Computed values

## Sc2SbBi in Pbcm, orthorhombic, (100) face, 8.3 Å film
N12 results
work function φ: 4.00 eV

## MnK6Te4 in P63mc, hexagonal, substitutional Ga on the Mn site (GaMn), 1 in 4
DFT-r2SCAN results
remark: doubtful: the moment doesn't fit the electron count, so bands are partly filled on this k-mesh
net spin magnetic moment per cell: 15.5 μ_B
highest spin magnetic moment among all atomic sites: 4.523 μ_B

## TiBiSe2 in P-6m2, (11-20) surface, 3.5 Å film
DFT-HSE06 results
remark: doubtful
net spin moment: 0.27 Bohr magnetons per atom

## Sn2TaSSe5 in Cm, monoclinic
r²SCAN+D3(BJ) results
mean interlayer distance: 6.137 Å

## YSiTe3 in P-31m, sheet, 2 layers
v2-sregTM results
direction-averaged hole mass m_h (harmonic mean): 0.269 m_e

## HfFe5 in F-43m
rVV10 results
net spin moment: 1.73 Bohr magnetons per atom

## Nb3Se4 in P63/m, hexagonal
DFT-r2SCAN results
N(E) within ~0.4 eV of E_F: 0.422 states/eV per atom

## Tl4SrBaS4 in P2/m, monoclinic
DFT-HSE06 results
remark: doubtful: it includes the strain energy of another functional's geometry
energy of mixing ΔE_mix (reference states: BaTl2S2 and SrTl2S2, both in space group R-3m): 4.082 meV per atom